DFT results

Compound	Symmetry	System	Theory	Result
MoVZr	Imma	(010)-oriented surface	r²SCAN	work function 3.88 eV
Ag2Se3Si	P2_1/c	-	r²SCAN	density 5.46 g/cm³; energy above competing phases 18 meV/atom; cohesive energy 3.33 eV/atom
orthorhombic CaO3V	-	-	UppASD on a fit to orders in HSE06	Néel temperature that the spin dynamics takes 186 K
CuSbSe	Pbcn	-	r²SCAN	density 5.90 g/cm³; energy above competing phases 7 meV/atom; cohesive energy 3.15 eV/atom